Within r2SCAN, Gd1 Pd1 Zn1 in P$\bar{6}$2m is found to have a ρλ along the worst axis of 25.9 ×10⁻¹⁶ Ω m².
Ag4 Au1 Ba2 Zn3 in P$\bar{4}$m2 was studied in r2SCAN, where its ρλ along the worst axis equals 20.8 ×10⁻¹⁶ Ω m².
Within r2SCAN, Ca1 Mg8 Y3 in P3m1 is found to have a ρλ along the worst axis of 27.5 ×10⁻¹⁶ Ω m².
Zr4CoAg in P4/mcc was studied in r2SCAN, where its ρλ along the worst axis equals 24.9 ×10⁻¹⁶ Ω m².
Within r2SCAN+rVV10, Ni1 Sb1 Sr1 in P6$_3$/mmc is found to have a ρλ along the worst axis of 81.3 ×10⁻¹⁶ Ω m² and a spin polarization of the current of -12 %.
Within r2SCAN, Mg2PtGe in P21/m is found to have a ρλ along the worst axis of 18.1 ×10⁻¹⁶ Ω m².
Within r2SCAN, Au4 Ga1 Sn3 Sr2 in P$\bar{4}$m2 is found to have a ρλ along the worst axis of 21.0 ×10⁻¹⁶ Ω m².
Ru2GeSb in Pmc21 was studied in r2SCAN, where its ρλ along the worst axis equals 86.6 ×10⁻¹⁶ Ω m².